Simulation summary

Q: What does r²SCAN+rVV10 give for the reaction O-H* + SnI4 → O-SnI3* + HI (first ligand exchange) on hydroxylated rutile SnO$_2$(110) (4.7 terminal OH nm⁻², 4.7 bridging OH nm⁻²) (1.29 nm² supercell) (remark: not checked against measurements; includes a rearrangement after desorption; other bonds change too; sensitive to the slab's thickness)?
A: The E$_{des}$ of the gaseous product is -0.18 eV.

Q: What does PBE0-D3(BJ) give for the gas-phase reaction Co(EtCp)2 + HF → Co(EtCp)F + EtCpH (remark: not checked against measurements; a ground state's spin is unsure)?
A: The ΔrH(298 K) is 58.8 kJ/mol and the reaction entropy at 298 K and 1 bar is 83 J/(mol K).